Computed values

crystal	case	method	remark	result	experiment
reactant complex of the gas-phase reaction HfCpCl3 + C6H5OH → Hf(OC6H5)CpCl2 + HCl	singlet; second reactant: a molecular model of a phenolic hydroxyl; surface modeled: an oxidised carbon mask, or a resist	PBE0-D3(BJ)//ωB97X-D3(BJ)	not checked against measurements	enthalpy change from the free reactants at 298 K -32.4 kJ/mol	-
bixbyite In$_2$O$_3$	-	HSE06 (partly with r2SCAN force constants) + Boltzmann transport (3- and 4-phonon and isotope scattering)	not checked against measurements	phonon heat conductivity at a temperature of 200 K 22.0 W/m-K; phonon heat conductivity at a temperature of 300 K 12.8 W/m-K; phonon heat conductivity at a temperature of 400 K 9.23 W/m-K; phonon heat conductivity at a temperature of 600 K 6.16 W/m-K	thermal conductivity 10 W/(m K) (ceramic, 298 K, approximate value)